According to rev-vdW-DF2, one Pd atom on free-standing monolayer 1H-TaS2 with one S vacancy in the upper face (where it lands from above) (remark: the same calculation in r2SCAN+rVV10 missed its lab check) has a z − z_mid, with z_mid the mid-plane of the sheet of 1.64 Å. At the r²SCAN+rVV10 level, Sb/1H-MoTe2 monolayer with one upper-face Te monovacancy (one Sb atom, no substrate) (where it lands from above) (remark: this method missed its lab check) shows a z − z_mid, with z_mid the mid-plane of the sheet of 1.92 Å. According to r²SCAN+rVV10, Sb adatom on a free-standing GaSe monolayer containing a single top-layer Se vacancy (where it lands from below) (remark: this method missed its lab check) has a z − z_mid, with z_mid the mid-plane of the sheet of -5.47 Å. According to r²SCAN+rVV10, Pb/1H-WSe2 monolayer with one upper-face Se monovacancy (one Pb atom, no substrate) (where it lands from above) (remark: this method missed its lab check) has a z − z_mid, with z_mid the mid-plane of the sheet of 2.42 Å.